With RPBE on rescaled PBEsol geometries, we obtain for a free-standing 0.48 nm diameter [100] nanowire of Co (Fm-3m) (6 atoms per repeat, 300 K, current along the wire) (remark: not checked against measurements) a ballistic conductance for a Fermi level shift of -0.2 eV of 3.01 G₀, a ballistic conductance for a Fermi level shift of -0.1 eV of 2.98 G₀, a ballistic conductance for a Fermi level shift of +0.1 eV of 4.23 G₀ and a ballistic conductance for a Fermi level shift of +0.2 eV of 4.93 G₀.
With r2SCAN+rVV10, we obtain for tetragonal (P42/nmc) ZrO2 with Sr on 3.12% of the cation sites and Mo on 3.12% of the cation sites (stress-free, one quasi-random Zr30SrMoO64 cell) an average transverse effective charge Z*$_T$ of Sr of 2.57 e, an average transverse effective charge Z*$_T$ of Zr of 5.46 e, an average transverse effective charge Z*$_T$ of Mo of 5.69 e and an average transverse effective charge Z*$_T$ of O of -2.69 e.
With r2SCAN+rVV10, we obtain for (100)-(2×1) Si$_{0.5}$Ge$_{0.5}$ with a single H on each dimer atom, after trading 3.3 H per nm² for F (A = 1.23 nm² per surface cell) (remark: from a provisional projection; one random arrangement of the alloy) a ⟨ICOHP⟩ of F–Si bonds, added F bound to 1 Si of -8.06 eV and a mean F-Si bond order (ICOBI) for added F bonded to 1 Si of 0.66.
With LAK on r2SCAN geometries, we obtain for Se-doped GaAs (F-43m, 8.1×10²⁰ cm⁻³, 3.7% of As sites substituted) (neutral dopants arranged periodically, fixed undoped r2SCAN cell, without spin-orbit interaction) (remark: not checked against measurements) a conduction band energy at the L point with respect to the CBM in the pristine host of 0.272 eV and a doping-induced shift of the L valley relative to the conduction band edge of 0.076 eV.
Calculations on the reaction [C2H3O2]* + Mo(C6H6)2 → [C2H3O2]Mo(C6H6)* + C6H6 at a full inhibitor layer of acetic acid (bound by AcOH + OH* → C2H3O2* + H2O; 5.4 per nm²), less one molecule per cell, on a-Al$_2$O$_3$ (7.2 OH/nm²) (1.11 nm² supercell, gas pressure 10 Pa) with transition-state theory on optB88-vdW//r2SCAN+rVV10 (remark: not checked against measurements; a lower path may exist; from a constrained structure, not a true saddle; one patch of a glass that a learned potential made; the constraint may raise the top; the reference layer relaxed to a lower form; the slab has a lower form; the true top may be higher; with estimated vibrations) yield an Arrhenius parameter E$_a$ for the rate constant from the adsorbed state at 250 °C of 2.33 eV and a log10 of the first-order rate constant for reaction of the adsorbed species, in s⁻¹, at 250 °C of -10.8.
With HSE06-D3//r2SCAN+rVV10, we obtain for N$_2$O on NH$_2$/H-terminated Si(100)-(2×1), one of each per dimer, with the NH$_2$ groups all on one side of the dimer row (coverage 0.85 per nm², reacted: split into N2 (unbound) and O (on Si), 1 N-O bond opened) (remark: not checked against measurements; other products may be lower) an adsorption energy of the reacted state relative to the gas-phase molecule (negative if exothermic) of -4.90 eV.
With r2SCAN+rVV10, we obtain for butanethiol adsorbed on pristine NiSi(010) in the Pnma setting, where b is the smallest lattice parameter (slab cell with a surface area of 1.13 nm²) (remark: the slab has a lower form) a shortest sulfur–nickel distance, from the molecule to the surface of 2.25 angstrom and a Bader charge of the adsorbate of 0.06 e.
With r2SCAN on r2SCAN+rVV10 geometries, we obtain for a Ti atom (bonded to 4 Cl, and to 2 Ir of the surface) of intact adsorbed TiCl4 on bare Ir(111) (coverage 0.98 per nm²) a ground-state Bader charge of Ti of 1.80 e, a Bader charge of Ti with the core hole (hole charge included) of 1.46 e and an adsorbate Bader electron gain in the core-hole state (overstates charge transfer) of 1.16.
With binary-encounter-Bethe (BEB) theory on Hartree-Fock orbitals with an ωB97M-V threshold, we obtain for gaseous BrF2 (name: bromine difluoride) (remark: not checked against measurements) a total electron-impact ionization cross section at 200 eV of 4.56 Å², a total electron-impact ionization cross section at 500 eV of 2.92 Å² and a total electron-impact ionization cross section at 1000 eV of 1.83 Å².
With DD-PBE0 on HSE06 geometries, we obtain for antisite nitrogen on the silicon sublattice in beta-Si$_3$N$_4$ (#176) (charge 0, spin 1/2, about C1 symmetry, nucleus: Si with 4 N at 1.71 to 1.83 Å, 3.0 Å from the atom with the most spin) a local spin population from Voronoi analysis of 0.007 electrons.
Calculations on the reaction O-GaMe2* + H2O → O-GaMe(OH)* + CH4 (co-reactant's ligand exchange; following O-H* + GaMe3 → O-GaMe2* + CH4; the grafted Ga is bonded to two O of the surface) on a-InGaZnO$_4$ with 6.9 OH/nm² (lateral cell area of 1.16 nm²) with transition-state theory on r2SCAN+rVV10 (remark: this method missed its lab check on barriers; a lower path may exist; one patch of a glass that a learned potential made; other bonds change too; the barrier may be largely the molecule's release from another site) yield a log10 of the rate constant in s⁻¹ from the adsorbed state at 400 °C of 2.5.
With r2SCAN, we obtain for N on Al's site in wurtzite AlN (P63mc) (net spin 0 μB at charge 0 and 1 μB at charge -1, in a metastable form at charge 0) (remark: this method missed its lab check) a (0/-) CTL above the VBM of 1.98 eV and a (0/-) CTL below the CBM of 2.93 eV.
With TASK on r2SCAN geometries, we obtain for In-doped SiGe (F-43m, 7.3×10²⁰ cm⁻³, 3.12% of Si sites substituted) (chemically ordered alloy, periodic neutral impurities, r2SCAN lattice of the undoped host, spin-orbit coupling neglected) (remark: not checked against measurements) a number of free holes contributed by each dopant atom of 1.
Calculations on arsenic at the silicon position in 4H-SiC (#186) (1×10²⁰ cm⁻³ defects of charge +1 on quasi-cubic Si sites of the 4H lattice, ignoring scattering by free carriers) with r2SCAN + T-matrix and Boltzmann transport (remark: this method missed its lab check on dopants that give free carriers; the defect's scattering is probably a little low) yield a mode-averaged phonon-defect scattering rate at ν = 2 THz of 0.23 ns⁻¹, a mode-averaged phonon-defect scattering rate at ν = 3 THz of 1.4 ns⁻¹, a mode-averaged phonon-defect scattering rate at ν = 4 THz of 6.1 ns⁻¹, a mode-averaged phonon-defect scattering rate at ν = 6 THz of 100 ns⁻¹, a mode-averaged phonon-defect scattering rate at ν = 8 THz of 120 ns⁻¹ and a mode-averaged phonon-defect scattering rate at ν = 12 THz of 51 ns⁻¹.
Calculations on Ru(C6H6)(chd) adsorbed on Ru(0001) precovered with 7.5 O per nm² (1.59 nm² cell, chd: 1,3-cyclohexadiene) with r2SCAN+rVV10//rev-vdW-DF2 (remark: the same calculation in rev-vdW-DF2 missed its lab check on clean surfaces) yield a surface binding energy of the adsorbate, E$_b$ (negative if bound) of -1.76 eV and a change in E$_{ads}$ with respect to the pristine surface (positive = less strongly bound) of 0.38 eV.
With r2SCAN+rVV10, we obtain for W/W(1 ML)/Ta(110) with the overlayer pseudomorphic, single adatom (remark: the added element's arrangement is assumed) a minimum adatom–W distance in the ground-state adsorption geometry of 2.45 angstrom, a Δz from the clean surface's topmost atom, at the most stable binding site of 1.35 angstrom, a Bader charge at the lowest-energy site of -0.36 e and a magnitude of the Hirshfeld atomic spin population N↑ − N↓ of the adatom at the minimum-energy site of 0.00 μB.